1. Mn2GeSe4 in Pnma, at 300 K: DFT (r2SCAN) lattice thermal conductivity κL of an individual 100 nm crystallite along the a axis 0.94 W/(m K), grain-interior phonon thermal conductivity parallel to b at 100 nm grain size 1.3 W/(m K), κL ∥ c (within one 100 nm grain) 1.6 W/(m K)
2. hexagonal lanthana in P-3m1, at 300 K: DFT (r2SCAN) median heat-carrier MFP 12 nm, median phonon group velocity (heat-carrying modes) 3.0 km s⁻¹, median lifetime of heat-carrying phonons 4.3 ps